gaseous RuF2(NH2)⁻, triplet, anion of: amidodifluororuthenium
functional: B2GP-PLYP-D3(BJ)//ωB97X-D3(BJ)
electronic energy of the quintet relative to the triplet: 0.23 eV

yttrium-doped bulk AlN in the graphite-like hexagonal phase (sheets held planar, 8.33% total doping on a cation basis, alternating doped and undoped sheets), σ = 0, Al44Y4N48 supercell
functional: HSE06 on r²SCAN+rVV10 geometries
remark: not checked against measurements
ΔE vs. wurtzite (B4): 247.4 meV per formula unit

TaC–monoclinic HfO2–TaC junction with all three layers (001)-oriented, Hf atom (bonded to 6 O at 2.02 to 2.24 Å and 1 C at 2.74 Å; 2.8 Å into the monoclinic HfO2(001) from the electrode's outer plane) in a stack
functional: LAK ΔSCF on r²SCAN geometries
remark: atoms' shifts narrowly missed their lab check; one small model of the interface; a final state screened by an electron from the metal, up to 1 eV under the poorly screened one; the oxide's binding energies are probably too high
Fermi-referenced Hf 4f binding energy of the solid minus the vacuum-referenced value for HfF4 gas: -8.12 eV

H-covered Ge(001)-2×1, band of the twist of GeH2 bonded to two Ge (mixed with the wag of GeH2 bonded to two Ge; 2 modes per cell) at the reacting site before the step H* + H* → H2(g) (with both atoms from the first of two neighbouring top atoms that aren't dimerised (GeH-H and GeH-H); each site atom also has an outer H), 2.6 nm² cell
functional: r²SCAN+rVV10
remark: not checked against measurements; this method's intensities are noisy on Si and Ge, and weak ones by twofold or more
infrared intensity I_⊥ (per cell, field perpendicular to the surface plane): 0.0 km/mol